Q: What does GGA-PBE give for a neutral vacancy on the C sublattice in calcite-type cobalt(II) carbonate (40-atom simulation cell, with respect to the elemental phases) (remark: doubtful)?
A: The formation energy is 3.85 eV.

Task: estimate the GGA-PBEsol result for a (1 0 0)-oriented surface of orthorhombic In4GaP5 in Imm2 (thickness t = 6.1 Å).
Answer: mean distance to the nearest neighbour 2.458 Å, distance between the film's outermost nuclei 4.640 Å and shortest distance between two atoms 2.317 Å

Q: What does DFT-LDA give for Mn substituting for Ni (site 2 of 2) in CoNi3Si8 in P4/mmm (1 in 12)?
A: The substitution energy is -0.17 eV.

Q: What does MS2 give for a neutral Al-on-In antisite defect in orthorhombic InAl2P3 in Imm2 (30-atom simulation cell, with respect to the elemental phases) (remark: doubtful: it includes the strain energy of another functional's geometry)?
A: The formation energy is -1.04 eV.